Formula & Space group & System & Method & Remark & Result \\
\hline
silanol-terminated SiO$_2$ (α-cristobalite, (101) face) with 4.9 single ≡Si–OH sites per nm² & - & C atom (in C8H23HfN4; bonded to 2 H, N and C; one of 2 alike) of the adsorbed product of the step O-Hf(NEtMe)3* + Me2NNH2 → O-Hf(NEtMe)2(NHNMe2)* + HNEtMe (earlier: Hf(NEtMe)4 binds at O-H and loses NEtMe as HNEtMe), surface coverage 0.61 nm⁻² & PBEsol ΔSCF on r2SCAN+rVV10 geometries & its lab check passed, but had no case like this; the product may have lower forms & C 1s core-electron binding energy (CEBE) from the adsorbate-free substrate's vacuum level on a scale anchored to one measured line 290.51 eV \\
tetragonal (P42/nmc) ZrO2 with Gd on 6.25% of the cation sites, Ga on 6.25% of the cation sites and compensating vacancies on 3.12% of the O sites & - & stress-free, one quasi-random Zr28Gd2Ga2O62 cell & HSE & the same calculation in r2SCAN+rVV10 missed its lab check & average clamped static dielectric constant 31.6; smallest principal component of the clamped static dielectric tensor 28.8; middle principal static relative permittivity at fixed strain 29.9; greatest principal value of the static relative permittivity tensor at zero strain change 36.1 \\
RhCl(CO)$_2$(ads) on RhAl(110) with Al/Rh termination & - & - & optB88-vdW//rev-vdW-DF2 & the same calculation in rev-vdW-DF2 missed its lab check; some starts fell apart, so it may be short-lived & adsorption energy E$_{ads}$ (negative = bound) -3.29 eV; formation energy with Rh(s), CH$_4$(g), H$_2$O(g), HCl(g) and H$_2$(g) as reference species 1.50 eV \\
reaction of H$_2$O with SiCl(OSiH$_3$)$_3$ in water to give SiH$_3$(OH) and SiCl(OH)(OSiH$_3$)$_2$ & - & solutes in molecular (undissociated) form, 1 M in pure water, implicit solvation only & LC-ωPBE-D3(BJ)/SMD//B3LYP-D4 & checked against only a few measurements & ΔG of reaction (25 °C) 10.5 kJ/mol \\
the reaction chain-C6* → CCCC* + C2* on Mo(110) & - & chain-C6: a chain of bare carbon atoms & harmonic transition-state theory on optB88-vdW//rev-vdW-DF2 & the same calculation in rev-vdW-DF2 missed its lab check on barriers & log10 of the forward rate constant in s⁻¹ at 200 °C 7.2; log10 of the forward rate constant in s⁻¹ at 300 °C 8.3; log10 of the forward rate constant in s⁻¹ at 400 °C 9.1; 300 °C reverse rate constant per site at unit coverages, log10(k/s⁻¹) -0.3 \\
Hf in place of one Si atom in the top plane of the Si-terminated tetragonal WSi2(112) surface & - & - & RPBE on rescaled rev-vdW-DF2 geometries & the same calculation in rev-vdW-DF2 missed its lab check on pure metals & energy to replace one silicon atom with hafnium using the elemental solids as reservoirs -0.09 eV; segregation energy E$_{seg}$ with respect to the same type of site at a depth of 4.4 Å (negative if this site is favoured) -1.37 eV \\
Si(110) surface with all other sites capped by H & - & band of the Si-H stretch of SiH bonded to three Si (2 modes per cell) at the reacting site after the step Cl* + H* → HCl(g) (at two bonded surface atoms (Si-Cl and Ge-H)), 1.3 nm² surface cell & rev-vdW-DF2 & the product may have lower forms & intensity-weighted centroid of the harmonic frequencies 2065 cm⁻¹ \\
pair of neutral Mg and Ni atoms in vacuum & - & positive sign corresponds to δ+ on Ni, lowest electronic state obtained & scalar-relativistic r2SCAN & - & μ at 1.6 Å separation -0.90 D; μ at 1.8 Å separation -0.25 D; μ at 2 Å separation -0.43 D; μ at 2.2 Å separation -0.68 D \\
gaseous (diethylamino)silane (SiH3(NEt2)) & - & C atom (bonded to 2 H, N and C; one of 2 alike), isolated molecule & r2SCAN ΔSCF on r2SCAN+rVV10 geometries & - & carbon 1s ionisation energy referred to the vacuum level and calibrated against one measured line 291.38 eV; shift in C 1s core ionisation energy relative to carbon attached to 4 H in CH$_4$ gas 0.54 eV; C 1s binding-energy shift excluding final-state relaxation, relative to C coordinated to 4 H in gaseous CH$_4$ 1.38 eV; electronic relaxation part of the carbon 1s XPS shift, referenced to C attached to 4 H in CH$_4$ vapour -0.84 eV \\
In-Ga-Zn oxide (amorphous, 4:2:3 metal atomic ratio) & - & O atom (bonded to 2 In and 2 Zn; 3.01 Å from the defect) at an O vacancy (charge +2; the missing O was bonded to 2 In, 1 Ga and 1 Zn; nearest metals Zn at 1.8 Å, Ga at 2.5 Å, In at 2.6 Å, In at 2.7 Å and Zn at 3.5 Å) & r²SCAN & such values missed their lab check; a learned potential made the glass; the structure isn't a minimum in HSE06 & nuclear quadrupole coupling constant C_Q of ¹⁷O 2.36 MHz; asymmetry parameter of the nuclear quadrupole interaction 0.64 \\
Y$_3$Zn$_{11}$ & Immm & structure optimized with r2SCAN, axes chosen so that c > b > a & LAK + Boltzmann transport with a constant mean free path & not checked against measurements & transverse orbital magnetoresistance ratio averaged over three axes for field times mean free path of 100 T nm 3.4 %; transverse orbital magnetoresistance ratio averaged over three axes for field times mean free path of 1000 T nm 78 %; three-axis-averaged longitudinal orbital magnetoresistance at Bλ = 100 T·nm 1.4 %; three-axis-averaged longitudinal orbital magnetoresistance at Bλ = 1000 T·nm 26 % \\
CH4 adsorbed on Ir(111) precovered with 5.8 I per nm² & - & 1.03 nm² cell & rev-vdW-DF2 & - & intra-adsorbate C–H bond length 1.10 Å \\
CuAl & C2/m & disorder due to antisite defects, direction-averaged, atomic motion neglected, long-range order 0.00, ordered limit 1, random limit 0 & r2SCAN + Kubo-Greenwood on PBEsol geometries & not checked against measurements; the lattice partly rebuilt itself on relaxing; a cell changed shape, which a film might not allow; not fully relaxed & ρ$_{res}$ 61.5 uOhm cm \\
FeSi-type RuSi & P2$_1$3 & Cl$_{\mathrm{i}}$, μ$_i$ = μ$_i$(pure element) for every species & HSE & an unsure finite-size correction; a lower state may be missing; not checked against measurements & formation energy (E$_F$ = E$_g$/2) 7.54 eV; favoured charge state with the Fermi energy at the middle of the band gap 0.00 e; formation energy at the VBM for charge state +1 7.18 eV; formation energy at the VBM for charge state 0 7.54 eV \\
amorphous In-Ga-Zn oxide (In:Ga:Zn = 2:1:1) & - & O atom (bonded to 4 In; 2.95 Å from the defect) at an O vacancy (charge +2; the missing O was bonded to 3 In and 1 Zn; nearest metals In at 2.2 Å, In at 2.6 Å, Zn at 2.7 Å, In at 2.7 Å and In at 3.3 Å) & r²SCAN & not checked against measurements; a learned potential made the glass; includes a lasting rearrangement of the glass; without the cell's charged background, about 0.2 eV higher per unit of positive charge; with the core hole its sign may differ & O 1s binding energy shift in the initial-state approximation, relative to the O mean in the pristine film 0.77 eV; O 1s binding energy shift in the initial-state approximation, relative to the same atom without the defect 0.02 eV \\
product complex of the gas-phase reaction HfCp2Cl2 + SiF(OH)(OSiH3)2 → Hf(OSiF(OSiH3)2)CpCl2 + CpH & - & singlet; second reactant: a molecular model of a silanol beside a fluoride; surface modeled: silica & r2SCAN-D4//ωB97X-D3(BJ) & not checked against measurements & 298 K enthalpy referenced to the isolated reactants -55.1 kJ/mol \\